[r²SCAN] orthorhombic GeO₂ (space group Pbcn): density = 6.29 g cm⁻³, cohesive energy of the solid = 4.98 eV per atom [lab value: GeO2 (phase not stated): density 4.25 g/cm³, cohesive energy 5.01 eV per atom (heats of formation)]
[G0W0 with spin-orbit coupling] monoclinic Ag₂HgSiTeS₃ (space group Cm): theoretical band gap = 1.2 eV
[r²SCAN] orthorhombic YbMgB₂₄C₄ (space group Imm2): density = 3.78 g cm⁻³, cohesive energy of the solid = 6.33 eV per atom
[r2SCAN+U] monoclinic copper mercury oxide Cu₂HgO₂ (space group C2/m): density = 8.12 g cm⁻³, E_hull (compound itself excluded from the hull) = 154 meV atom⁻¹
[r²SCAN] orthorhombic magnesium nickel antimonide Mg₄NiSb (space group Cmce): density = 3.69 g cm⁻³, E_hull (compound itself excluded from the hull) = 116 meV atom⁻¹, cohesive energy of the solid = 2.50 eV per atom, total density of states (TDOS) at E_F = 0.39 per eV per atom
[r2SCAN+U] triclinic chromium titanium vanadium oxide CrTi₂V₂O₈ (space group P1): density = 4.67 g cm⁻³, E_hull (compound itself excluded from the hull) = 27 meV atom⁻¹
[HSE] Pb2PoTe (space group R-3m): theoretical band gap = 0.9 eV
[derived from first-order quasi-harmonic phonons in HSE06 (with r2SCAN's k-mesh correction)] orthorhombic zinc tungsten nitride Zn₃WN₄ (space group Pmn2₁): thermoelastic relaxation strength Δ_TE (HSE06, T = 300 K) = 4.93 parts per thousand
[r2SCAN+rVV10] tetragonal Ge₄S₅ (space group I4/m): density = 4.29 g cm⁻³, E_hull (compound itself excluded from the hull) = 145 meV atom⁻¹, cohesive energy of the solid = 3.70 eV per atom, total density of states (TDOS) at E_F = 0.30 per eV per atom
[r2SCAN, for the best-conducting or the mean polarisation] rhombohedral lanthanum titanium niobium oxide La₄TiNb₄O₁₅ (space group R-3c), wavelength: 633, thickness: 10 (remark: above a zero of ε1 at 1.97 eV that is too damped to count): ħω_p of the lowest plasmon (most conductive polarisation or polarisation average) = 13.53 eV
[r2SCAN+rVV10] AcTe3 (space group Cmcm), wavelength: 633, thickness: 10: spectrally averaged (400–700 nm) volume-normalised absorption of a small nanosphere in water = 33.0 μm² per μm³, spectrally averaged (700–1350 nm) volume-normalised absorption of a small nanosphere in water = 1.8 μm² per μm³, mean interband contribution to Im ε between 800 and 2500 nm = 10.4
[r²SCAN] cubic platinum silicide Pt₂Si(111) surface (space group Fm-3m): WF = 4.9 eV [lab value: Pt2Si (I4/mmm): work function 5.6 eV]